Calculated properties

Formula  Space group  Case  Method  Remark  Solute–vacancy binding energy (positive = attractive) [eV]
Ta2AlC  P63/mmc  Mo migration by the vacancy mechanism, on Al's site, paired with a vacancy of Al  optB86b-vdW on r2SCAN geometries  not checked against measurements  -0.03
Ta2C  P-3m1  Y migration by the vacancy mechanism, on Ta's site, paired with a vacancy of Ta  RPBE on r2SCAN geometries  not checked against measurements  1.09
Mo3Al  Pm-3n  Mn migration by the vacancy mechanism, on Mo's site, paired with a vacancy of Mo  RPBE on r2SCAN geometries  not checked against measurements  0.15
hexagonal TiB2  P6/mmm  vacancy-mediated Cd diffusion, occupying the Ti lattice site, associated with a missing Ti atom  RPBE on r2SCAN geometries  not checked against measurements; may not be converged with the cell's size  0.09
orthorhombic RhSi  Pnma  vacancy-mediated K diffusion, Si-site species + V_Si pair, cell setting with b < a < c  optB86b-vdW on r2SCAN geometries  not checked against measurements; the host rearranges differently round the pair and the lone vacancy  1.55
hexagonal NbB2  P6/mmm  vacancy-mediated Fe diffusion, occupying the Nb lattice site, associated with a missing Nb atom  r2SCAN  not checked against measurements; the ideal crystal is unstable in this method  0.01
trigonal Nb2N  P-31m  vacancy-mediated Zr diffusion, occupying the Nb lattice site, associated with a missing Nb atom  PBEsol on r2SCAN geometries  not checked against measurements  0.01
Ru2Al3  I4/mmm  Pt migration by the vacancy mechanism, starting from Pt on Al's site and a vacancy of Al, whose lowest pair has Pt moved to Ru's site  optB86b-vdW on r2SCAN geometries  not checked against measurements; the host rearranges differently round the pair and the lone vacancy  0.68